Simulation summary

Compound & Space group & Theory & Formation energy from the elements [eV atom⁻¹] \\
\hline
GaY₂NaSe₄ & C2/m & r²SCAN+rVV10 & -1.70 \\
Ga₄YLi & P6̄m2 & PBE & -0.51 \\
Al₆LaSr & P6̄m2 & r2SCAN & -0.33 \\
RaPtSi & P-6m2 & r2SCAN & -0.76 \\
NbCsF₆ & R3̄ & r2SCAN & -3.44 \\
GaIrBa & P4/nmm & r2SCAN & -0.47 \\
Mg₃Bi₂Cl₁₂ & P312 & r²SCAN+rVV10 & -1.73 \\
TlSbO₂ & C2/m & r²SCAN+rVV10 & -1.21 \\